Simulation summary

We ran PET-OMat-S (machine-learned potential) on IrRh2Ga3 (P4/mmm) and found that its bulk modulus B_0 is 187 GPa. We ran HSE06 on CeSnO4 (R-3m) (superlattice with 1/1 periodicity) and found that its bulk modulus B_0 is 216 GPa.